Calculated properties

Crystal	Functional	Remark	Segregation energy from its most stable site in bulk Rh (negative if bound) [eV]
diffusion of Ta along the Σ9 (221)[1-10] symmetric tilt grain boundary of fcc Rh	RPBE	the same calculation in r2SCAN missed its lab check	-0.19